Within r2SCAN, Sr3RhC4 (space group C2/m) is found to have a field gradient Vzz (Rh) of -22.9 ×10²¹ V/m² and a field gradient's asymmetry (Rh) of 0.26. In2 Mg5 Ti1 (space group #38) was studied in r2SCAN, where its field gradient Vzz (Ti) equals -1.01 ×10²¹ V/m², its field gradient's asymmetry (Ti) equals 0.18, its quadrupole coupling size (Ti) equals 6.03 MHz and its highest NQR line (Ti) equals 1.29 MHz. Within r²SCAN+rVV10, Ag1 Ge1 Mg2 Se4 (space group #121) is found to have a field gradient Vzz (Ge) of -0.81 ×10²¹ V/m², a field gradient's asymmetry (Ge) of 0.00, a quadrupole coupling size (Ge) of 3.82 MHz, a highest NQR line (Ge) of 0.637 MHz, a field gradient Vzz (Se) of 20.7 ×10²¹ V/m² and a field gradient's asymmetry (Se) of 0.05. Ba3 Ni1 O9 Ru1 Sb1 (space group #164) was studied in r²SCAN+U, where its field gradient Vzz (Ru) equals -0.84 ×10²¹ V/m², its field gradient's asymmetry (Ru) equals 0.35, its quadrupole coupling size (Ru) equals 9.29 MHz, its highest NQR line (Ru) equals 2.72 MHz, its field gradient Vzz (Sb) equals 0.97 ×10²¹ V/m² and its field gradient's asymmetry (Sb) equals 0.61. Within r2SCAN, Sc2Ni2Si (space group Immm) is found to have a field gradient Vzz (Sc) of 2.22 ×10²¹ V/m², a field gradient's asymmetry (Sc) of 0.90, a quadrupole coupling size (Sc) of 11.8 MHz, a highest NQR line (Sc) of 2.31 MHz, a field gradient Vzz (Ni) of 5.05 ×10²¹ V/m² and a field gradient's asymmetry (Ni) of 0.02. Ga10 La2 Zn1 (space group #139) was studied in r2SCAN, where its field gradient Vzz (La) equals 0.62 ×10²¹ V/m², its field gradient's asymmetry (La) equals 0.00, its quadrupole coupling size (La) equals 3.11 MHz, its highest NQR line (La) equals 0.667 MHz, its field gradient Vzz (Zn) equals -0.40 ×10²¹ V/m² and its field gradient's asymmetry (Zn) equals 0.00. Cu4 Mn1 Zn7 (space group #2) was studied in r2SCAN, where its field gradient Vzz (Mn) equals 1.76 ×10²¹ V/m², its field gradient's asymmetry (Mn) equals 0.96, its quadrupole coupling size (Mn) equals 14.1 MHz and its highest NQR line (Mn) equals 3.75 MHz. Within r2SCAN, Ga2 Ni1 Rh1 (space group #123) is found to have a field gradient Vzz (Ni) of 1.37 ×10²¹ V/m², a field gradient's asymmetry (Ni) of 0.00, a quadrupole coupling size (Ni) of 5.37 MHz, a highest NQR line (Ni) of 2.69 MHz, a field gradient Vzz (Rh) of 4.39 ×10²¹ V/m² and a field gradient's asymmetry (Rh) of 0.00. Within r2SCAN, Au3 Nb10 Rh1 Ta2 (space group #47) is found to have a field gradient Vzz (Ta) of -7.46 ×10²¹ V/m², a field gradient's asymmetry (Ta) of 0.91, a quadrupole coupling size (Ta) of 572 MHz, a highest NQR line (Ta) of 112 MHz, a field gradient Vzz (Rh) of 1.44 ×10²¹ V/m² and a field gradient's asymmetry (Rh) of 0.85. Within r2SCAN, Ag2 Au1 Ba1 In1 (space group #44) is found to have a field gradient Vzz (Ba) of 3.88 ×10²¹ V/m², a field gradient's asymmetry (Ba) of 0.53, a quadrupole coupling size (Ba) of 22.1 MHz, a highest NQR line (Ba) of 11.6 MHz, a field gradient Vzz (In) of -8.94 ×10²¹ V/m² and a field gradient's asymmetry (In) of 0.13. Within r²SCAN+rVV10, C$_{34}$H$_{32}$CoN$_6$O$_6$ (space group #2) is found to have a field gradient Vzz (Co) of -18.0 ×10²¹ V/m², a field gradient's asymmetry (Co) of 0.35, a quadrupole coupling size (Co) of 183 MHz and a highest NQR line (Co) of 38.8 MHz. Ba4 O12 Pb1 Zr3 (space group #229) was studied in r2SCAN, where its field gradient Vzz (Ba) equals 1.59 ×10²¹ V/m², its field gradient's asymmetry (Ba) equals 0.00, its quadrupole coupling size (Ba) equals 9.09 MHz, its highest NQR line (Ba) equals 4.54 MHz, its field gradient Vzz (Pb) equals 0.00 ×10²¹ V/m² and its field gradient Vzz (Zr) equals 0.92 ×10²¹ V/m². LaAu12Al6 (space group R-3m) was studied in r2SCAN, where its field gradient Vzz (La) equals -14.2 ×10²¹ V/m², its field gradient's asymmetry (La) equals 0.00, its quadrupole coupling size (La) equals 70.7 MHz, its highest NQR line (La) equals 15.1 MHz, its field gradient Vzz (Al) equals 0.91 ×10²¹ V/m² and its field gradient's asymmetry (Al) equals 1. Within r2SCAN, C1 Cd1 F1 O3 Rb1 (space group #188) is found to have a field gradient Vzz (Rb) of -4.59 ×10²¹ V/m², a field gradient's asymmetry (Rb) of 0.00, a quadrupole coupling size (Rb) of 14.8 MHz, a highest NQR line (Rb) of 7.41 MHz, a field gradient Vzz (Cd) of 1.96 ×10²¹ V/m² and a field gradient's asymmetry (Cd) of 0.00. La2 Mg1 O8 Ru1 Sr2 (space group #123) was studied in r2SCAN, where its field gradient Vzz (Ru) equals -4.16 ×10²¹ V/m², its field gradient's asymmetry (Ru) equals 0.51, its quadrupole coupling size (Ru) equals 46.3 MHz and its highest NQR line (Ru) equals 13.3 MHz. K$_3$CmSb$_2$O$_6$ (space group #164) was studied in r2SCAN, where its field gradient Vzz (Sb) equals -31.4 ×10²¹ V/m², its field gradient's asymmetry (Sb) equals 0.00, its quadrupole coupling size (Sb) equals 413 MHz, its highest NQR line (Sb) equals 124 MHz, its field gradient Vzz (O) equals 7.55 ×10²¹ V/m² and its field gradient's asymmetry (O) equals 0.17. Within r2SCAN, Ge1 V7 (space group #139) is found to have a field gradient Vzz (Ge) of 1.32 ×10²¹ V/m², a field gradient's asymmetry (Ge) of 0.60, a quadrupole coupling size (Ge) of 6.25 MHz and a highest NQR line (Ge) of 1.01 MHz. B2 Ge1 La2 O8 (space group #60) was studied in r2SCAN, where its field gradient Vzz (La) equals 17.4 ×10²¹ V/m², its field gradient's asymmetry (La) equals 0.52, its quadrupole coupling size (La) equals 86.6 MHz, its highest NQR line (La) equals 18.0 MHz, its field gradient Vzz (Ge) equals -5.33 ×10²¹ V/m² and its field gradient's asymmetry (Ge) equals 0.02. Al3 Ge1 V12 (space group #47) was studied in r2SCAN, where its field gradient Vzz (Ge) equals 0.83 ×10²¹ V/m², its field gradient's asymmetry (Ge) equals 0.67, its quadrupole coupling size (Ge) equals 3.93 MHz and its highest NQR line (Ge) equals 0.631 MHz. Within r2SCAN, Ga3 Ge2 La3 Rh1 (space group #189) is found to have a field gradient Vzz (La) of -4.38 ×10²¹ V/m², a field gradient's asymmetry (La) of 0.90, a quadrupole coupling size (La) of 21.8 MHz, a highest NQR line (La) of 4.27 MHz, a field gradient Vzz (Rh) of 1.36 ×10²¹ V/m² and a field gradient's asymmetry (Rh) of 0.00. Within r2SCAN, TmScO2Te (space group P21/m) is found to have a field gradient Vzz (Sc) of 3.74 ×10²¹ V/m², a field gradient's asymmetry (Sc) of 0.75, a quadrupole coupling size (Sc) of 19.9 MHz, a highest NQR line (Sc) of 4.01 MHz, a field gradient Vzz (Te) of -4.72 ×10²¹ V/m² and a field gradient's asymmetry (Te) of 0.45. Se2 Tb1 Tl1 (space group #166) was studied in r²SCAN+rVV10, where its field gradient Vzz (Tl) equals -6.09 ×10²¹ V/m², its field gradient's asymmetry (Tl) equals 0.00, its field gradient Vzz (Se) equals 2.56 ×10²¹ V/m² and its field gradient's asymmetry (Se) equals 0.00. Within r²SCAN+U+rVV10, Br8 Co2 Cs1 Mg1 (space group #2) is found to have a field gradient Vzz (Cs) of -1.63 ×10²¹ V/m², a field gradient's asymmetry (Cs) of 0.45, a quadrupole coupling size (Cs) of 0.135 MHz, a highest NQR line (Cs) of 0.028 MHz, a field gradient Vzz (Mg) of -0.07 ×10²¹ V/m² and a field gradient's asymmetry (Mg) of 0.56. Ag1 Mn1 S4 Ta1 (space group #74) was studied in r2SCAN, where its field gradient Vzz (Ta) equals 9.09 ×10²¹ V/m², its field gradient's asymmetry (Ta) equals 0.69, its quadrupole coupling size (Ta) equals 697 MHz and its highest NQR line (Ta) equals 142 MHz. Within r²SCAN+rVV10, C$_9$H$_{12}$N$_4$O$_2$S (space group #12) is found to have a field gradient Vzz (S) of 20.1 ×10²¹ V/m², a field gradient's asymmetry (S) of 0.97, a quadrupole coupling size (S) of 33.7 MHz and a highest NQR line (S) of 19.3 MHz. Ag3 Al1 Ba2 Sn4 (space group #115) was studied in r2SCAN, where its field gradient Vzz (Ba) equals 3.83 ×10²¹ V/m², its field gradient's asymmetry (Ba) equals 0.74, its quadrupole coupling size (Ba) equals 21.9 MHz, its highest NQR line (Ba) equals 11.9 MHz, its field gradient Vzz (Al) equals -1.29 ×10²¹ V/m² and its field gradient's asymmetry (Al) equals 0.00. Within r2SCAN, Ge2 Mn6 Sc1 Sn4 (space group #38) is found to have a field gradient Vzz (Sc) of -1.15 ×10²¹ V/m², a field gradient's asymmetry (Sc) of 0.26, a quadrupole coupling size (Sc) of 6.11 MHz and a highest NQR line (Sc) of 1.30 MHz. C$_{32}$H$_{22}$F$_2$N$_6$NiS$_4$ (space group #2) was studied in r²SCAN+rVV10, where its field gradient Vzz (Ni) equals -15.1 ×10²¹ V/m², its field gradient's asymmetry (Ni) equals 0.15, its quadrupole coupling size (Ni) equals 59.2 MHz, its highest NQR line (Ni) equals 29.7 MHz, its field gradient Vzz (F) equals 27.4 ×10²¹ V/m² and its field gradient's asymmetry (F) equals 0.20. Cr1 In5 Sr1 (space group #123) was studied in r2SCAN, where its field gradient Vzz (Sr) equals -1.40 ×10²¹ V/m², its field gradient's asymmetry (Sr) equals 0.00, its quadrupole coupling size (Sr) equals 10.3 MHz, its highest NQR line (Sr) equals 1.72 MHz, its field gradient Vzz (Cr) equals -0.77 ×10²¹ V/m² and its field gradient's asymmetry (Cr) equals 0.00. Within r2SCAN, BaSb2O6 (space group P-31m) is found to have a field gradient Vzz (Ba) of -10.8 ×10²¹ V/m², a field gradient's asymmetry (Ba) of 0.00, a quadrupole coupling size (Ba) of 61.4 MHz, a highest NQR line (Ba) of 30.7 MHz, a field gradient Vzz (Sb) of 3.18 ×10²¹ V/m² and a field gradient's asymmetry (Sb) of 0.00. Within r²SCAN+rVV10, Fr2 Pd1 Te2 (space group #71) is found to have a field gradient Vzz (Fr) of 18.6 ×10²¹ V/m², a field gradient's asymmetry (Fr) of 0.55, a field gradient Vzz (Te) of -31.6 ×10²¹ V/m² and a field gradient's asymmetry (Te) of 0.00. Within r2SCAN, Sc2RhIrGa4 (space group Amm2) is found to have a field gradient Vzz (Rh) of 4.39 ×10²¹ V/m² and a field gradient's asymmetry (Rh) of 0.70.